First-principles data

DFT (PBEsol) gives Sn2AlMgBa (I-4m2) a lowest zone-center optical phonon frequency (negative if imaginary) of 47.06 cm⁻¹.
DFT (r2SCAN) predicts that TaAgCl6 (R-3) (at a pressure of 0.5 GPa) has a lowest zone-center optical phonon frequency (negative if imaginary) of 49.85 cm⁻¹.
DFT (PBEsol) gives Au2GeSb (R3m) (remark: without LO-TO splitting) an ω_max(Γ) of 140 cm⁻¹.
DFT (r2SCAN) gives AuCd-type IrMo (under uniaxial strain of -1% in the [001] direction) (remark: without LO-TO splitting) an ω_max(Γ) of 228 cm⁻¹.
PET-MAD-S 1.6 (machine-learned potential) predicts that Pt5Ru (C2/m) has a bulk modulus of 226 GPa.
r2SCAN+D3(BJ) predicts that PtS2Cl2 (C2/m) has a cell parameter a of 13.43 Å, a b-axis lattice constant of 3.593 Å, a lattice parameter c of 4.348 Å, a volumetric mass density of 5.285 g/cc, a mean NN distance of 2.231 Å and an average bond length from Pt to its 6 closest atoms of 2.373 Å.
TM gives MgPb2SSe2 (Imm2) (under uniaxial strain of +0.75% in the [100] direction) a theoretical band-gap energy of 0.52 eV.
DFT (r2SCAN) predicts that Sn2RhRuBa2 (P-4m2) has a density of states N(E) averaged over approximately EF ± 0.2 eV of 0.629 states/eV per atom, an isotropic shear modulus μ (Hill approximation) of 21.81 GPa, an E_VRH of 54.68 GPa, a C11 of 101.8 GPa, a C12 of 38.62 GPa and a C13 of 18.94 GPa.